β-TaNO; PBE; electron band mass: 0.84 m_e